Computed values

Crystal  Space group  Functional  Theoretical bandgap [eV]
BaCu$_5$CdP$_2$  P4/mmm, no. 123  r2SCAN  0.00
delta1-LiZnPO$_4$  -  DD-r2SCANH with spin-orbit coupling  8.70
Sr$_2$ZrCl$_8$  P2$_1$/c, no. 14  r2SCAN+rVV10  3.62
BaNiC2  Amm2  HSE06  0.87